First-principles data

RPBE ΔSCF on r2SCAN+rVV10 geometries run on bare Ir(111), surface Ir atom (bonded to 9 Ir, and to Ta of the adsorbate; 0.1 Å above the adsorbate-free surface's top heavy atom) beside the adsorbed product of the step TaCl5 → TaCl4* + Cl*, coverage 0.98 per nm² (remark: its lab check passed, but had no case like this; the product may have lower forms) finished: Ir 4f7/2 core-level binding energy relative to E_F (calibrated against one experimental peak) = 60.66 eV, Ir 4f7/2 CLS relative to the substrate component = -0.15 eV